First-principles data

Crystal & Case & Functional & Remark & ΔE_elec of reaction [eV] & Gibbs free energy change at 200 °C for gaseous reactants and products each at 1 bar [eV] & Gibbs free energy change at 300 °C for gaseous reactants and products each at 1 bar [eV] & Gibbs free energy change at 400 °C for gaseous reactants and products each at 1 bar [eV] \\
\hline
reaction 59/6 NiAl(s) + Ni(dmap)2(g) → 13/6 Ni5Al3(s) + 2/3 Al2O3(s) + 2 AlN(s) + 4 C(s) + 6 CH4(g) & dmap: 1-dimethylamino-2-propoxide & RPBE//rev-vdW-DF2 & this method missed its lab check, putting depositions too far uphill & -12.12 & -15.58 & -16.19 & -16.78 \\
reaction Ir(EtCp)(cod)(g) + 26/5 N2H4(g) → Ir(s) + 52/5 HCN(g) + 13/2 H2(g) + 23/5 CH4(g) & cod: 1,5-cyclooctadiene & rev-vdW-DF2 & this method missed its lab check, putting depositions too far uphill & 8.14 & -5.41 & -7.69 & -9.99 \\
conversion of 5 Ti(C₆H₆)₂ and 3 SiH₃N(CH₃)₂ gas molecules into one formula unit of solid Ti₅Si₃ plus 10 C₆H₆, 3 CH₃NCH₂ and 6 H₂ in the gas phase & - & optB88-vdW//rev-vdW-DF2 & this method missed its lab check, putting depositions too far uphill & -1.66 & -8.97 & -10.37 & -11.76 \\
conversion of 5 Mo(C₆H₆)₂ and 6 SiH₃Cl gas molecules into one formula unit of solid Mo₅Si₃ plus 10 C₆H₆, 3 SiCl₂ and 9 H₂ in the gas phase & - & rev-vdW-DF2 & this method missed its lab check, putting depositions too far uphill & -7.08 & -14.56 & -16.03 & -17.50 \\
reaction Zr(CH3)2Cp2(g) + Si2H6(g) → ZrSi2(s) + CpH(g) + 7/2 C2H4(g) + H2(g) & - & r²SCAN+rVV10//rev-vdW-DF2 & this method missed its lab check, putting depositions too far uphill & 1.24 & -0.94 & -1.42 & -1.88 \\
the reaction Rh(hfac)(CO)2(g) + 7/4 O3(g) → Rh(s) + 5/4 CF4(g) + 23/4 CO(g) + 7/4 O2(g) + HF(g) & hfac: hexafluoroacetylacetonate & rev-vdW-DF2 & this method missed its lab check, putting depositions too far uphill & -1.67 & -7.21 & -8.28 & -9.32 \\
reaction Ti(C6H6)2(g) + (CH3)2NNH2(g) → TiN(s) + 2 C6H6(g) + HN(CH3)2(g) + 1/2 H2(g) & - & RPBE//rev-vdW-DF2 & this method missed its lab check, putting depositions too far uphill & -4.40 & -5.45 & -5.64 & -5.83 \\
reaction 22/7 Mo5Si3(s) + Mo(C6H6)2(g) → 33/7 MoSi2(s) + 12 MoC(s) + 6 H2(g) & - & RPBE//rev-vdW-DF2 & this method missed its lab check, putting depositions too far uphill & 0.17 & -3.50 & -3.94 & -4.40 \\
net deposition reaction NiCl₂ (g) + 2⁄3 NH₃ (g) -> Ni (s) + 1⁄3 N₂ (g) + 2 HCl (g) & - & RPBE//rev-vdW-DF2 & this method missed its lab check, putting depositions too far uphill & -0.42 & -0.85 & -0.90 & -0.96 \\
reaction W((CH3)3CN)2(N(CH3)2)2(g) + 12 H2O(g) → W(s) + 12 CO(g) + 27 H2(g) + 2 N2(g) & - & RPBE//rev-vdW-DF2 & this method missed its lab check, putting depositions too far uphill & 23.23 & -0.02 & -3.64 & -7.31 \\
the reaction 3 Zn(C2H5)2(g) + MoOCl3(g) → Mo(s) + 3 Zn(C2H5)Cl(g) + 5/2 C2H4(g) + CO(g) + 5/2 H2(g) & - & r²SCAN+rVV10//rev-vdW-DF2 & this method missed its lab check, putting depositions too far uphill & 2.03 & -1.64 & -2.27 & -2.90 \\
reaction HfF₄(g) + 4/3 Si₃H₈(g) → HfSi₂(s) + 2 SiF₂(g) + 16/3 H₂(g) & - & rev-vdW-DF2 & this method missed its lab check, putting depositions too far uphill & 1.86 & -0.99 & -1.53 & -2.06 \\
the reaction Co(acac)2(g) + 16 H2O(g) → Co(s) + 10 CO2(g) + 23 H2(g) & acac: acetylacetonate & optB88-vdW//rev-vdW-DF2 & this method missed its lab check, putting depositions too far uphill & 7.76 & -4.91 & -6.67 & -8.50 \\
reaction Mo(N(CH3)2)4(g) + NH3(g) → MoN(s) + 4 CH3NCH2(g) + 7/2 H2(g) & - & rev-vdW-DF2 & this method missed its lab check, putting depositions too far uphill & 2.93 & -1.68 & -2.44 & -3.20 \\
reaction Ni(Me-amd)2(g) → Ni(s) + 7/2 C(s) + 2 N2(g) + 9/2 CH4(g) & Me-amd: N,N'-dimethylacetamidinate & RPBE//rev-vdW-DF2 & this method missed its lab check, putting depositions too far uphill & -4.39 & -8.19 & -8.88 & -9.56 \\
reaction Cu(acac)2(g) + 5/2 [AlH(CH3)2]2(g) → CuAl(s) + 2 Al(acac)(CH3)2(g) + 2 Al(CH3)3(g) + 5/2 H2(g) & acac: acetylacetonate & RPBE//rev-vdW-DF2 & this method missed its lab check, putting depositions too far uphill & -3.72 & -5.72 & -6.10 & -6.49 \\
reaction 1/2 [CoCl2]2(g) + 3 SiH3CH3(g) → CoSi2(s) + SiCl2(g) + 9/2 H2(g) + 3 CH3(g) & - & rev-vdW-DF2 & this method missed its lab check, putting depositions too far uphill & 3.93 & 0.61 & 0.02 & -0.57 \\
reaction Ni(EtCp)2(g) + 2/3 Si3H8(g) → NiSi2(s) + EtCpH(g) + cyclo[C(CHCH3)CHCHCHCH](g) + 8/3 H2(g) & EtCpH: 1-ethylcyclopentadiene & RPBE//rev-vdW-DF2 & this method missed its lab check, putting depositions too far uphill & -1.12 & -2.93 & -3.26 & -3.60 \\
reaction 6 AlH3(N(CH3)3)(g) + 1/3 Ru3(CO)12(g) → RuAl6(s) + 6 N(CH3)3(g) + 4 CO(g) + 9 H2(g) & - & r²SCAN+rVV10//rev-vdW-DF2 & this method missed its lab check, putting depositions too far uphill & 1.26 & -6.94 & -8.51 & -10.10 \\
reaction 6 W(s) + chd(g) → 6 WC(s) + 4 H2(g) & chd: 1,3-cyclohexadiene & rev-vdW-DF2 & not checked against measurements & -3.24 & -5.51 & -5.78 & -6.07 \\
reaction HfCp2Cl2(g) + 22/7 SiH2I2(g) → HfSi(s) + 10/7 CpH(g) + SiI4(g) + 10/7 C2H4(g) + 8/7 SiI2(g) + 2 HCl(g) & - & optB88-vdW//rev-vdW-DF2 & this method missed its lab check, putting depositions too far uphill & 5.12 & 3.23 & 2.82 & 2.41 \\
the reaction Ru(C6H6)(chd)(g) + 31/3 O3(g) → Ru(s) + 12 CO2(g) + 7 H2O(g) & chd: 1,3-cyclohexadiene & r²SCAN+rVV10//rev-vdW-DF2 & this method missed its lab check, putting depositions too far uphill & -83.18 & -87.90 & -88.98 & -90.05 \\
reaction 9 Cu(dmap)2(g) + 18 [Al(CH3)2Cl]2(g) → Cu9Al4(s) + 18 Al(dmap)Cl2(g) + 14 Al(CH3)3(g) + 30 CH3(g) & dmap: 1-dimethylamino-2-propoxide & rev-vdW-DF2 & this method missed its lab check, putting depositions too far uphill & 31.25 & 3.13 & -2.04 & -7.13 \\
reaction TiCpCl3(g) + 2 SiHCl3(g) + 2 H2(g) → TiSi(s) + SiCl4(g) + CpH(g) + 5 HCl(g) & - & optB88-vdW//rev-vdW-DF2 & this method missed its lab check, putting depositions too far uphill & 5.22 & 3.96 & 3.70 & 3.44 \\
reaction Cu(hfac)2(g) + 21/8 O2(g) → Cu(s) + 5/2 CF4(g) + 7/4 CO2(g) + 23/4 CO(g) + 2 HF(g) & hfac: hexafluoroacetylacetonate & rev-vdW-DF2 & this method missed its lab check, putting depositions too far uphill & -7.71 & -14.46 & -15.75 & -17.03 \\
reaction TiCpCl3(g) + 7 SiH2I2(g) → TiSi2(s) + 7/2 SiI4(g) + 3/2 SiCl2(g) + 5/2 C2H2(g) + 7 H2(g) & - & r²SCAN+rVV10//rev-vdW-DF2 & this method missed its lab check, putting depositions too far uphill & 8.98 & 4.94 & 4.21 & 3.46 \\
the reaction 2 Ni(iPr-amd)2(g) + 6 Al(CH3)2Cl(g) → Ni2Al3(s) + 3 Al(CH3)Cl2(g) + 2 HiPr-amd(g) + 2 CH3CHCH2(g) + 2 CH3CCH(g) + 2 CH3CN(g) + 7/2 C2H2(g) + 2 HCN(g) + 12 H2(g) & HiPr-amd: N,N'-diisopropylacetamidine, iPr-amd: N,N'-diisopropylacetamidinate & rev-vdW-DF2 & this method missed its lab check, putting depositions too far uphill & 19.14 & 2.84 & 0.08 & -2.70 \\
reaction Ni(CH2CHCH2)Cp(g) + 5 AlH3(N(CH3)3)(g) → NiAl3(s) + AlH2(CH2CHCH2)(g) + AlCp(g) + 5 N(CH3)3(g) + 13/2 H2(g) & - & RPBE//rev-vdW-DF2 & this method missed its lab check, putting depositions too far uphill & -1.67 & -6.46 & -7.39 & -8.31 \\
reaction 2 Co(iPr-amd)2(g) + SiH2I2(g) → Co2Si(s) + 2 HiPr-amd(g) + 2 CH3CH(CH3)NCCH2(g) + 2 CH3CN(g) + C2H4(g) + 2 H2(g) + 2 HI(g) & HiPr-amd: N,N'-diisopropylacetamidine, iPr-amd: N,N'-diisopropylacetamidinate & r²SCAN+rVV10//rev-vdW-DF2 & this method missed its lab check, putting depositions too far uphill & 6.30 & -0.81 & -2.10 & -3.38 \\
reaction Pt(CH₃)₂(CO)₂(g) + H₂(g) → Pt(s) + 2 CO(g) + 2 CH₄(g) & - & optB88-vdW//rev-vdW-DF2 & this method missed its lab check, putting depositions too far uphill & -0.80 & -1.95 & -2.19 & -2.43 \\
reaction ZrCl4(g) + 5 [Al(CH3)2Cl]2(g) → ZrAl3(s) + 7 Al(CH3)Cl2(g) + 13 CH3(g) & - & RPBE//rev-vdW-DF2 & this method missed its lab check, putting depositions too far uphill & 26.63 & 15.16 & 13.09 & 11.04 \\
reaction Mo((CH3)3CN)2(N(CH3)2)2(g) + 8/3 SiH3Cl(g) → MoSi2(s) + 2/3 SiCl4(g) + 2 CH3C(CH2)CH3(g) + 2 CH3NCH2(g) + 6 H2(g) + N2(g) & - & rev-vdW-DF2 & this method missed its lab check, putting depositions too far uphill & 2.07 & -3.77 & -4.80 & -5.84 \\